Calculated properties

1. OH-terminated amorphous Al₂O₃ (7.2 OH nm⁻²), reaction AlMe3 → AlMe2* + Me* (AlMe3 = trimethylaluminium) at a full inhibitor layer of acetic acid (bound by AcOH + OH* → C2H3O2* + H2O; 5.4 per nm²), less one molecule per cell,, 1.11 nm² cell: ωB97M-V//r2SCAN+rVV10 (remark: not checked against measurements; from a constrained structure, not a true saddle; one patch of a glass that a learned potential made; the reference layer relaxed to a lower form; the slab has a lower form) transition-state level, with the zero of energy at the separated reactants 0.90 eV, energy barrier with respect to the adsorbed state 2.43 eV, ΔETS = ETS(with inhibitor) − ETS(without inhibitor), best site on each surface 2.18 eV
2. clean (110) facet of W, reaction Mo(cht)(CO)3 → C10H7MoO3* + H* (by C-H scission; Mo(cht)(CO)3 = tricarbonyl(cycloheptatriene)molybdenum) at a full inhibitor layer of 3-hexyne (bound by hexyne → C6H9* + ½ H2; 3.4 per nm²), less one molecule per cell,, 1.48 nm² cell: r2SCAN+rVV10 (remark: not checked against measurements; other bonds change too; the top may be a constrained point on the way into the layer) transition-state level, with the zero of energy at the separated reactants 0.43 eV, ΔETS = ETS(with inhibitor) − ETS(without inhibitor), best site on each surface 6.54 eV
3. clean (111) facet of Cu, reaction HfCl4 → HfCl3* + Cl* at a full inhibitor layer of CF3COOH (bound by CF3COOH → C2O2F3* + ½ H2; 6.1 per nm²), less one molecule per cell,, 1.48 nm² cell: optB88-vdW//r2SCAN+rVV10 (remark: not checked against measurements; the inhibitors move aside, over an unknown barrier; the top may be a constrained point on the way into the layer) transition-state level, with the zero of energy at the separated reactants -0.26 eV, ΔETS = ETS(with inhibitor) − ETS(without inhibitor), best site on each surface 0.44 eV
4. clean (0001) facet of Ru, reaction HfCpCl3 → Hf(C5H5)Cl2* + Cl* (HfCpCl3 = trichloro(cyclopentadienyl)hafnium), 1.01 nm² cell: r2SCAN+rVV10 (remark: this method missed its lab check on barriers) transition-state level, with the zero of energy at the separated reactants -2.88 eV
5. OH-terminated amorphous HfO₂ (6.7 OH nm⁻²), reaction O-H* + HfCl4 → O-HfCl3* + HCl at a full inhibitor layer of pyrrole (bound by pyrrole + OH* → C4H4N* + H2O; 3.3 per nm²), 1.19 nm² cell: optB88-vdW//r2SCAN+rVV10 (remark: not checked against measurements; from a constrained structure, not a true saddle; one patch of a glass that a learned potential made; the true top may be higher) transition-state level, with the zero of energy at the separated reactants 0.12 eV, energy barrier with respect to the adsorbed state 1.13 eV, ΔETS = ETS(with inhibitor) − ETS(without inhibitor), best site on each surface 1.61 eV
6. bare TiN(100), reaction RuCp2 → C10H9Ru* + H* (by C-H scission, on the surface's metal atoms; RuCp2 = bis(cyclopentadienyl)ruthenium) at a full inhibitor layer of acetylacetone (enol) (bound by Hacac → C5H7O2* + ½ H2; 3.4 per nm²), 1.78 nm² cell: optB88-vdW//r2SCAN+rVV10 (remark: not checked against measurements; from a constrained structure, not a true saddle) transition-state level, with the zero of energy at the separated reactants 5.11 eV, energy barrier with respect to the adsorbed state 5.83 eV, ΔETS = ETS(with inhibitor) − ETS(without inhibitor), best site on each surface 4.43 eV
7. amorphous Si3N4 with 4.3 NH2 and 4.3 NH per nm², reaction [C5H7O2]* + Ru(cymene)(chd) → [C5H7O2]Ru(cymene)* + chd (Ru(cymene)(chd) = (1,3-cyclohexadiene)(p-cymene)ruthenium) at a full inhibitor layer of acetylacetone (enol) (bound by Hacac + NH2* → C5H7O2* + NH3; 3.4 per nm²), less one molecule per cell,, 1.16 nm² cell: optB88-vdW//r2SCAN+rVV10 (remark: not checked against measurements; from a constrained structure, not a true saddle; its edge-sharing tetrahedra may be unusually reactive; one patch of a glass that a learned potential made; the products lie above the transition state; the slab has a lower form) transition-state level, with the zero of energy at the separated reactants 1.38 eV
8. OH-terminated amorphous SiO₂ (4.1 OH nm⁻²), reaction O-H* + CoCp2 → O-Co(C5H5)* + CpH (CoCp2 = bis(cyclopentadienyl)cobalt) at a full inhibitor layer of (dimethylamino)trimethylsilane (bound by SiMe3(NMe2) + H* → SiC3H9* + C2H7N; 2.8 per nm²), 1.45 nm² cell: r2SCAN+rVV10 (remark: not checked against measurements; a higher saddle may lie on the way; from a constrained structure, not a true saddle; one patch of a glass that a learned potential made; the slab has a lower form) transition-state level, with the zero of energy at the separated reactants 2.42 eV, energy barrier with respect to the adsorbed state 2.94 eV, ΔETS = ETS(with inhibitor) − ETS(without inhibitor), best site on each surface 2.40 eV
9. clean (110) facet of Mo, reaction MoO2Cl2 → MoO2Cl* + Cl* at a full inhibitor layer of chlorotrimethylsilane (bound by SiMe3Cl → SiC3H9* + Cl*; 2.0 per nm²), 1.54 nm² cell: r2SCAN+rVV10 (remark: not checked against measurements; an unconfirmed saddle; the inhibitors move aside, over an unknown barrier) transition-state level, with the zero of energy at the separated reactants -4.00 eV, energy barrier with respect to the adsorbed state 0.15 eV
10. silicon (100) surface, 2×1 dimer reconstruction, with one hydrogen atom on each dimer atom, reaction Mo(C6H6)2 → Mo(C6H6)* + C6H6, 1.18 nm² cell: HSE06-D3(BJ)//r2SCAN+rVV10 with a ωB97M-V cluster correction (remark: r2SCAN+rVV10 missed its lab check on barriers; a lower path may exist; a structure isn't fully relaxed; other bonds change too; the saddle covers only part of the step) transition-state level, with the zero of energy at the separated reactants 1.41 eV
11. OH-terminated amorphous Ta₂O₅ (4.7 OH nm⁻²), reaction O-H* + Hf(NMe2)4 → O-Hf(NMe2)3* + HNMe2 (Hf(NMe2)4 = tetrakis(dimethylamido)hafnium) at a full inhibitor layer of acetic acid (bound by AcOH + OH* → C2H3O2* + H2O; 3.9 per nm²), less one molecule per cell,, 1.27 nm² cell: rev-vdW-DF2//r2SCAN+rVV10 (remark: not checked against measurements; from a constrained structure, not a true saddle; one patch of a glass that a learned potential made; the slab has a lower form) transition-state level, with the zero of energy at the separated reactants -1.33 eV